At the r2SCAN+rVV10 level, atomic O adsorbed on hydroxylated MgO(111), with 13.1 bridging OH per nm² (1.09 adsorbates per nm²) (remark: at best metastable, as a reacted form is lower in r2SCAN+rVV10) shows a shortest bond length between adsorbate O and surface O of 1.50 Å and a shortest hydrogen bond donated by surface O-H groups, H···O distance of 1.90 Å.